## triclinic ZnInGaTe2Se2 (space group P1)
r2SCAN + spin-orbit coupling results
thermoelectric power of the undoped crystal along its lowest-resistivity direction at 900 K: -352 uV/K
undoped Seebeck coefficient along the second-best conducting direction at 900 K: -651 uV/K
thermoelectric power of the undoped crystal along its least conducting principal axis at 900 K: -600 uV/K

## orthorhombic Cs2Pd3Se4 (space group Fmmm)
r2SCAN + spin-orbit coupling results
remark: The undoped crystal's own electrons and holes change the coefficient by 10 μV/K or more up to 10¹⁸ per cm³ at 900 K, and the second set's often at heavier doping and lower temperature too. Those values hang on the gap, and on giving electrons and holes the same relaxation time. r2SCAN usually makes a gap too narrow. HSE06 gives these bands a gap of 1.80 eV
thermopower S (undoped, a direction, 600 K): -547 uV/K
thermopower S (undoped, a direction, 900 K): -399 uV/K
b-axis Seebeck coefficient αb (undoped, T = 600 K): 5 uV/K
b-axis Seebeck coefficient αb (undoped, T = 900 K): -86 uV/K
intrinsic Seebeck coefficient along the c axis at 600 K: -788 uV/K
intrinsic Seebeck coefficient along the c axis at 900 K: -608 uV/K